[DD-r²SCANH] Ag3SF (R3): calculated band gap E_g = 1.8 eV
[r²SCAN] Be3HgS3Se (R3m): calculated band gap E_g = 1.6 eV
[HSE06+D3(BJ)] BSe (R-3m), -2% (0001) biaxial strain: calculated band gap E_g = 2.9 eV
[HSE06+D3(BJ)] NbOIBr2 (C2): calculated band gap E_g = 2.1 eV
[PBE0] Al3B2As5 (Imm2), +3% (100) biaxial strain: calculated band gap E_g = 1.9 eV
[CAM-B3LYP] Zn3HgSe4 (R3m): calculated band gap E_g = 3.5 eV
[HISS+SOC] Zn2LaMg2 (I4/mmm), -2% (110) biaxial strain: calculated band gap E_g = 0.0 eV
[HSE06] GaCu7 (Fm-3m): calculated band gap E_g = 0.0 eV
[HSE12s] Cu3Au-type Ni3Mn, -1.6% (001) biaxial strain: calculated band gap E_g = 0.0 eV; vs experiment: unstrained Ni3Mn (ordered fcc, Pm-3m): band gap 0 eV (metallic, no gap)
[HSE06] SnY4La2SiC2 (I4/mmm): calculated band gap E_g = 0.0 eV
[TASK] Rb2NaLiSe2 (P-4m2), on the lattice of Cs2NaLiSe2: calculated band gap E_g = 4.6 eV
[HSE06] RbF2 (I4/mmm), uniaxial strain ε = +1% along [100]: calculated band gap E_g = 0.0 eV
[HSE06] FeCl4 (Cmmm): calculated band gap E_g = 0.8 eV
[WC] Li3ClI2 (Imm2), -0.75% (001) biaxial strain: calculated band gap E_g = 4.1 eV
[r²SCAN50] BiCa4Te2Cl (I4/mmm): calculated band gap E_g = 3.9 eV
[HSEsol] AuAgIr2Hf8 (I4/mmm): calculated band gap E_g = 0.0 eV
[PBEsol+DMFT] NiLaCa2Sr (P4/mmm), -2.25% (100) biaxial strain: calculated band gap E_g = 0.0 eV
[HISS+SOC] Ni3La2Ge (P-6m2), +1% (0001) biaxial strain: calculated band gap E_g = 0.0 eV
[HSE06] Al4CuAg2Ir (P3m1), uniaxial strain ε = -1.6% along [11-20]: calculated band gap E_g = 0.0 eV
[r²SCAN+SOC] AuCa2 (Cmce), +1% strain along [100], no Poisson relaxation: calculated band gap E_g = 0.0 eV
[LDA] Al4Sb3As (R-3m), at 6 GPa: calculated band gap E_g = 0.0 eV
[HSE06] Zr2Te3SeCl4 (Cm), [100]–[010] shear strain: +3% (remark: doubtful: two programs disagree under PBEsol): calculated band gap E_g = 1.7 eV
[HSE06] GaZr3Hf2 (P4/mmm): calculated band gap E_g = 0.0 eV
[SCAN] Ge2STe (Cm), +1.5% biaxial strain in the (100) plane: calculated band gap E_g = 0.5 eV